DFT results

Formula & Case & Functional & Remark & Average initial-state O 1s core-level binding energy shift relative to the same atoms in the defect-free structure [eV] \\
\hline
amorphous InGaZnO4 of low density (5.24 g/cm³) & 12 O atoms (those within 4 Å of the defect) at an O vacancy holding one H (charge +1; as H on metal; the missing O was bonded to 2 Ga and 2 Zn; nearest metals Ga at 1.8 Å, Ga at 1.9 Å, Zn at 2.6 Å, Zn at 3.3 Å and Zn at 3.6 Å) & DFT (r2SCAN) & not checked against measurements; a learned potential made the glass; without the cell's charged background, about 0.2 eV higher per unit of positive charge & 0.05 \\